wurtzite CdS (No. 186), lead at the cadmium position by r²SCAN+rVV10 with HSE06 band edges -> zero-phonon energy for electron capture at a centre of charge +1 1.38 eV, relaxation energy for electron capture in charge state +1 0.36 eV, average phonon energy for electron capture in charge state +1 33 meV, lower limit on the Huang–Rhys factor for electron capture by a center of charge +1 11.0, classical CC-diagram barrier to nonradiative electron trapping by a defect of charge +1 0.72 eV, PL FWHM (300 K, electron capture, initial charge +1) 0.34 eV
Ge4Se3S (P-1), interstitial Mn, an ordered alloy by HSE06 (remark: a lower state may be missing; a charge may not be stable; this method missed its lab check on levels) -> ZPL (h⁺ capture at q = +1) 0.89 eV, lattice reorganization energy λ (h⁺ capture, initial q = +1) 0.72 eV